DFT results

Task: estimate the PBEsol result for AgCu2Sn (space group Amm2, No. 38).
Answer: longest distance from Cu to its first shell of neighbours 3.047 Å

Q: What does PET-OMat-S (machine-learned potential) give for Cu2Mn2PAs (space group P4mm)?
A: The elastic constant C44 is 26.20 GPa, the Poisson's ratio (Hill average) is 0.322, the longitudinal speed of sound in a polycrystal is 4.564 km/s, the transverse speed of sound in a polycrystal is 2.337 km/s and the elastic Debye temperature is 330.9 K.

Q: What does PBE give for CdZn2In2O6 (space group R3m, No. 160)?
A: The formation energy is -1.34 eV per atom.

Q: What does MACE-MPA-0 (machine-learned potential) give for InGaAlN3 (space group Imm2, No. 44)?
A: The formation energy is -0.24 eV per atom.

Task: estimate the PBEsol result for matlockite PbFCl (at 6 GPa).
Answer: change in volume -7.923 %

Q: What does PBE give for HfMn (space group P-6m2, No. 187)?
A: The lattice constant a is 3.050 Å, the lattice constant c is 4.442 Å, the density is 10.83 g/cm³ and the mean distance to the nearest neighbour is 2.835 Å.

Q: What does PBE+D3(BJ) give for SbScSe2Te (space group R3m)?
A: The calculated band gap is 0.51 eV.

Q: What does PBE give for an isolated sheet of Zr3TiS8 (on the lattice of HfZr3S8)?
A: The ionization potential is 6.42 eV.